HSE06 with spin-orbit coupling where it matters, over all directions run on Al2MgGeN4 [Pc] finished: electron band mass = 0.30 m_0
r²SCAN run on Fe9CeSi4 [I4/mcm], (110) facet (remark: on (110), O next to Ce and Fe, H to Fe) finished: dissociation barrier of adsorbed H2O (r2SCAN) = 0.35 eV, r²SCAN co-adsorption energy of adjacent H2O fragments = -2.46 eV, TS energy for H2O bond scission calculated with the r2SCAN meta-GGA = -0.442 eV
r²SCAN run on PtAsS [P213] finished: magnetic moment per atom = 0.00 μ_B/atom
r2SCAN, against HSE06's band edges run on Sn3GeO5 [P21], substitutional B on the Ge site finished: depth of the donor charge transition level from the CBM = 2.16 eV, acceptor level above the VBM = 0.35 eV, energy separation between the deepest defect level and the nearest band edge = 0.35 eV
r²SCAN run on CdCa5O6 [C2/m], (131) facet finished: IP = 4.35 eV
r²SCAN run on Hf2NiAl3 [R-3m], (11-23) surface finished: vacuum work function = 4.10 eV
r2SCAN+U run on NiAs2O4 [P42/mbc] finished: V/N = 13.8 A^3/atom
r²SCAN run on B-diniobium pentoxide finished: ΔEf = -2.89 eV per atom; vs measured: Nb2O5 (phase not stated): formation enthalpy = -1910 kJ/mol (298 K)
r2SCAN+rVV10 run on K3Tl(TeO3)2 [P-3] finished: V/N = 19.8 A^3/atom
r²SCAN run on Ti3N [R-3c] finished: Wulff shape elongation = 1.1, Wulff shape flatness = 1, Wulff-averaged surface energy = 2.315 J/m^2, formation energy of a 5 nm nanoparticle = -0.816 eV per atom, sphericity Ψ of the equilibrium particle shape = 0.96
HSE run on Sn2ZnBeAs4 [I-42m] finished: computed Eg = 0.82 eV
r2SCAN+rVV10 run on IrRuSb4C6O6F26 [P1] (remark: the magnetic order is undecided) finished: highest magnetic moment on any atom = 0.51 μ_B, spontaneous magnetization = 0.02 T, energy of the lowest non-ferromagnetic order relative to the ferromagnetic state = 0.0 meV per magnetic atom
r2SCAN+D4 run on Bi2TeS2 [R3m] finished: V/N = 29.1 A^3/atom
r²SCAN run on Rh3Mg2P [P4132], no spin finished: V/N = 14.8 A^3/atom
r2SCAN+U+rVV10 run on cryolite-type Na3CuF6 [P21/c], (001) surface finished: γ_surf = 0.69 J/m^2
the study of a defect (r2SCAN+rVV10, against HSE06's band edges) run on HgCd3S4 [P-43m], Ag on Cd's site finished: mid-gap defect formation energy in the most favourable chemical-potential limit = 0.70 eV
r2SCAN+rVV10 run on tungsten hexaazide (W(N3)6) [P-3] finished: shear modulus = 6 GPa, tensile modulus = 16 GPa
r2SCAN+rVV10 run on Cu2AgAsTe4 [I-42m], (112) facet finished: γ_surf = 0.43 J/m^2
r2SCAN+rVV10 run on PdNa2Br6 [P21/c], (10-2) facet finished: E_ads of CO (this calculation's functional) = -0.346 eV, adsorbate bond length d(CO) = 1.124 angstrom
HSE run on ScAsS [Pnma] finished: computed Eg = 0.00 eV
r²SCAN run on W2V2TaSi10 [C2], (110) facet finished: γ_surf = 2.25 J/m^2
r²SCAN run on L12 trinickel silicide finished: compression modulus = 241 GPa
r²SCAN run on NiMn3Hf2 [R-3m], (01-12) facet finished: vacuum work function = 3.80 eV
r²SCAN run on thorium orthogermanate (ThGeO4) [I41/a] finished: mass density = 7.99 g/cm3, ΔE vs. competing phases = -8 meV/atom, cohesive energy per atom = 6.54 eV per atom; vs measured: density = 8.05 g/cm³ (scheelite (α), X-ray density)